[r²SCAN+rVV10] α-cristobalite SiO2(101) surface with 4.9 NH2/nm², band of the C-H stretch of CH2 bonded to C and N (mixed with the antisymmetric C-H stretch of CH3 bonded to C; the higher in wavenumber of 2 such; one mode per cell) at the reacting site after the step N-H* + Hf(NEtMe)4 → N-Hf(NEtMe)3* + HNEtMe, 1.6 nm² cell (remark: such values missed their lab check in r2SCAN+rVV10; one of several forms of this termination; the product may have lower forms): vibrational frequency in the harmonic approximation = 3081 cm-1, anharmonic frequency (Morse estimate) = 2944 cm-1, harmonic frequency ω of the deuterated analog (D for H) = 2276 cm-1
[r²SCAN] a-InGaZnO4 (cooling rate 270 K/ps), O atom (bonded to 2 In, 1 Ga and 1 Zn; 3.73 Å from the defect) at interstitial H (charge +1; as a hydroxyl; nearest metals Ga at 2.3 Å, Zn at 2.5 Å, Zn at 2.6 Å, Ga at 2.6 Å and Zn at 2.8 Å) (remark: not checked against measurements; a learned potential made the glass; includes a lasting rearrangement of the glass; without the cell's charged background, about 0.2 eV higher per unit of positive charge; with the core hole its sign may differ): initial-state ΔBE(O 1s) vs. the O mean in the defect-free film = -0.15 eV, change in the atom's initial-state O 1s binding energy on introducing the defect = 0.02 eV
[TASK on r²SCAN geometries] InAs (F-43m) with Cd on 6.25% of the In sites (1.1×10²¹ cm⁻³), periodic array of neutral dopants, at the undoped r2SCAN+rVV10 lattice, no spin-orbit coupling (remark: the same calculation in HSE06 missed its lab check): Burstein–Moss shift ΔEBM (undoped host, rigid bands, same hole concentration) = 0.574 eV, hole optical mass from rigid-band filling of the pure host to the same carrier concentration = 0.484 m_0, unscreened plasma energy of the undoped host in the rigid-band approximation at the same hole concentration = 1.78 eV
[DD-PBE0 on HSE06 geometries] HfO2 in Pca21, F substituting for O (F_O), charge 0, spin 1/2, on the O site with 3 Hf at a mean 2.10 Å, about C1 symmetry, nucleus: Hf with 7 O at 2.06 to 2.22 Å, 3.38 Å from the atom with the most spin (remark: this charge is never the stable one; the electron may be partly the host's own): net spin within the atom's Voronoi cell = 0.021 electrons
[GGA-PBEsol] Al-doped Pbcn HfO2 (6.25 cat.% Al) with compensating O vacancies on 1.56% of O sites, clamped to the polar phase's (001) plane at 0% biaxial strain, in its own lowest orientation, one quasi-random Hf30Al2O63 cell (remark: not checked against measurements): pseudocubic short-axis length = 4.998 Å, intermediate-length cell edge in the pseudocubic setting = 5.219 Å, pseudocubic long-axis length = 5.549 Å
[optB86b-vdW on r²SCAN geometries] Ta4N5 in I4/m, Si on N's site, the lowest of the inequivalent sites (remark: not checked against measurements): defect formation energy of dissolved Si, chemical potentials set by bulk Si and N2 = 4.94 eV
[B2GP-PLYP-D3(BJ)//ωB97X-D3(BJ)] gas-phase dissociative ionization e⁻ + Ta(OMe)2 → Ta(OMe) + OCH3⁺ (rearranged) + 2 e⁻ (remark: not checked against measurements; a ground state's spin is unsure; spin-contaminated): thermochemical threshold at 0 K = 12.84 eV
[RPBE//rev-vdW-DF2] elementary step AlHI* → AlI* + H* at the Al/Ir-terminated (110) surface of IrAl (remark: a bond is so stretched that an adsorbate may be little more than its pieces): activation barrier relative to the adsorbed reactant = 0.13 eV
[r²SCAN] Σ3 (111) symmetric tilt grain boundary about the [1-10] axis in CsCl-type NiAl, with an interstitial F, 1.76 solute atoms per nm²: min. F-Al interatomic distance, d_min = 1.93 Å, Bader charge on the fluorine solute = -1.06 e, additional expansion perpendicular to the boundary plane vs. the clean boundary = 0.08 Å
[B3LYP-D4/C-PCM] third intermediate in the aqueous cleavage of the Si-N bond of Si(NHSiH3)2F-NHSiH3 (a cluster model of silicon nitride) by H3PO4, 3 further explicit waters, etchant at 1 mol/L, associative path; at this point: adduct: r(Si–N_leaving) = 1.886 Å, Si–O distance to the incoming group = 1.809 Å, angle between the newly formed bond and the leaving-group bond = 89 degrees
[r²SCAN] amorphous In-Ga-Zn-O (In:Ga:Zn = 1:3:2), O atom (bonded to 1 In, 2 Ga and 1 Zn; 3.54 Å from the defect) at an O vacancy (charge 0; the missing O was bonded to 2 In, 1 Ga and 1 Zn; nearest metals In at 1.8 Å, In at 1.9 Å, Ga at 2.2 Å, Zn at 2.5 Å and Ga at 3.6 Å) (remark: not checked against measurements; a learned potential made the glass; with the core hole its sign may differ): initial-state ΔBE(O 1s) vs. the O mean in the defect-free film = 0.12 eV, change in the atom's initial-state O 1s binding energy on introducing the defect = -0.09 eV
[r²SCAN+rVV10] rs-ZnO with 4.17 cation% Mg, stress-free, one quasi-random Zn46Mg2O48 cell: effective number of nearest neighbors of Zn = 6.0, mean Zn bond length = 2.127 Å, effective number of nearest neighbors of Mg = 6.0, mean Mg bond length = 2.106 Å, effective number of nearest neighbors of O = 6.0, mean O bond length = 2.126 Å
[HSE] 1T-Nb2CS2, r2SCAN structure (remark: without dispersion, so weakly bound layers or chains may lie too far apart): a-axis ρ₀λ figure of merit in the constant-mean-free-path approximation = 13.4 ×10⁻¹⁶ Ω m², product of bulk resistivity and electron mean free path for current along c, with constant mean free path = 360 ×10⁻¹⁶ Ω m², product of bulk resistivity and electron mean free path ρ0λ (constant λ, conductivity averaged over directions) = 19.8 ×10⁻¹⁶ Ω m²
[RPBE//r²SCAN+rVV10] Si(100)-(2×1):F with one F per dimer atom, etch step (*Si)2(*SiF)SiF + NH3(g) → (*Si)2(*SiF)Si(NH2) + HF(g) (NH3 replacing F), 1.18 nm² cell (remark: not checked against measurements): energy change on adsorption of the intact reactant (negative if bound) = -0.08 eV, E_rxn (non-interacting products minus non-interacting reactants) = 0.63 eV, energy change on forming the adsorbed products from the separated reactants = 0.59 eV, E_des of the gaseous product = 0.04 eV
[PBEsol ΔSCF on r²SCAN+rVV10 geometries] clean RuAl(110) surface, F atom (bonded to Al and Ru of the surface; one of 2 alike) of reacted CF3 (split into CF (on Ru) and 2 × F (on Al and Ru)), coverage 1.00 per nm² (remark: not checked against measurements; other products may be lower): chemical shift of the fluorine 1s binding energy relative to fluorine bonded to hydrogen in HF vapour, corrected by adding the work function of the adsorbate-free surface = -5.18 eV
[HSE] N vacancy with added S near the interface of SiO2 on Si3N4, 1.1 Å into the amorphous SiO2 from interface 1 (remark: one site in one model; this method missed its lab check): isotropic hyperfine coupling constant A_iso of the 29Si nucleus with the most spin density, charge state 0 = -964.6 MHz